TiPdGe (P31m), Ta substituting for Ti, 1 in 9 | DFT-HSE06 | substitution energy E_sub 0.83 eV
RhIrBaB2 (100) surface (I-4m2, no. 119), slab thickness = 7.8 Å | SevenNet-l3i5 (machine-learned potential) | γ_surf 1.19 J m-2
Cu2Pt7 (P-31m, no. 162), neutral B interstitial (B_{i}), 27-atom supercell | DFT-PBEsol | DOS within ~0.4 eV of EF 0.938 states/eV per atom
Sn3TiS3Se5 (Pm, no. 6), 2D sheet, 2-layer-thick film | HSE06+D3 | theoretical energy gap 0.84 eV
FeSi-type cobalt monosilicide, Sb on the Co site (Sb_{Co}), Sb doping level: 12.5% | DFT-PBEsol | a-axis lattice constant 4.540 Å | average nearest-neighbor distance at the 13-coordinate dopant site 2.673 Å | change in average atomic volume 10.90 %
Ga3PAs2 (Cc) | rSCAN (remark: doubtful: it includes the strain energy of another functional's geometry) | heat of formation -0.48 eV atom⁻¹
CoLa2Si (R3m, no. 160), neutral vacancy on the Si sublattice (V_{Si}), 28-atom simulation cell, with respect to the elemental phases | DFT-r2SCAN | defect formation enthalpy ΔHf 2.87 eV
ordered Sn0.75Ge0.25Te0.375Se0.625 (I4/mmm, no. 139) | optB88-vdW (remark: doubtful: it includes the strain energy of another functional's geometry) | heat of formation -0.34 eV atom⁻¹
Sn3S2Se4, neutral Se on the Sn site (Se_{Sn}) (next to 4 S and 2 Se) in a sheet, 27-atom supercell | DFT (LDA) | VBM depth below vacuum 6.19 eV
ordered YNi4Si0.5Ge0.5 (Immm, no. 71) | DFT (LDA) (remark: doubtful: it includes the strain energy of another functional's geometry) | heat of formation -0.59 eV atom⁻¹
Al4RhEuSi2 (P4/mmm, no. 123) | DFT-PBEsol | DOS within ~0.4 eV of EF 0.539 states/eV per atom | spin polarization near the Fermi level 52.73 % | highest spin magnetic moment among all atomic sites 6.736 μ_B
hexagonal perovskite Ru2LaBa3O9, S on the O site (S_{O}) (6-fold site), 1-in-18 replacement | DFT-r2SCAN | total spin magnetic moment of the cell 6.016 μ_B | highest spin magnetic moment among all atomic sites 0.885 μ_B